At the PBEsol level, Br2KTl in P-3m1, #164 shows a shear modulus (Hill average) of 6.97 GPa, a Young's modulus (Hill average) of 18.50 GPa, an elastic constant C11 of 22.50 GPa, an elastic constant C12 of 14.49 GPa and an elastic constant C13 of 14.20 GPa.
At the r2SCAN level, GeHfO4 in Cmmm, #65 shows a formation energy of -2.80 eV per atom.
According to PET-OMat-S (machine-learned potential), O6Pb2TiV in P4/mmm, #123 has an elastic constant C44 of 89.59 GPa.
At the PBE level, AlGa2Sb3 in Imm2, #44 shows a lowest optical phonon at the zone centre (negative if imaginary) of 57.91 cm⁻¹.
At the PET-OMat-S (machine-learned potential) level, Al2AsSb in P3m1 (-3% biaxial strain in the (0001) plane) shows a lowest optical phonon at the zone centre (negative if imaginary) of 53.99 cm⁻¹.
According to LDA+U, F2N2PbV in Pm, #6 (lattice fixed to that of HfVN2F2) has a density of states within about 0.2 eV of the Fermi level of 0.383 states/eV per atom.
According to GFN1-xTB (tight binding), InAsAl2P4 in P3m1 has a volume of 22.4 Å³ per atom.
According to PBE, tetragonal FLaO has a density of 5.891 g/cm³, a mean distance to the nearest neighbour of 2.481 Å, a lattice constant a of 4.091 Å, a lattice constant c of 5.858 Å and a shortest distance from La to another atom of 2.400 Å. Experimentally, FLaO (P4/nmm) has a = 4.091, c = 5.852 Å (γ, tetragonal, stabilised by excess fluoride). Experimentally, FLaO (CaF2 type, Fm-3m) has a density of 6 g/cm³ (X-ray density from lattice constants, X-ray diffraction).